DFT results

LuCoIr2B2 (Cmmm) was studied in r2SCAN, where its states at Fermi level with spin-orbit coupling equals 0.26 per eV per atom and its cohesive energy with spin-orbit coupling equals 6.33 eV/atom. Within r2SCAN, ordered Hf0.5Zr2.5N2 (C2/m, no. 12) is found to have a states at Fermi level with spin-orbit coupling of 0.48 per eV per atom and a cohesive energy with spin-orbit coupling of 6.87 eV/atom. CaTiTaIr2 intermetallic (I-4m2, no. 119) was studied in r2SCAN, where its states at Fermi level with spin-orbit coupling equals 0.61 per eV per atom and its cohesive energy with spin-orbit coupling equals 6.12 eV/atom. Within r2SCAN, MgRhIrAl intermetallic (F-43m, no. 216) is found to have a states at Fermi level with spin-orbit coupling of 0.25 per eV per atom and a cohesive energy with spin-orbit coupling of 5.05 eV/atom.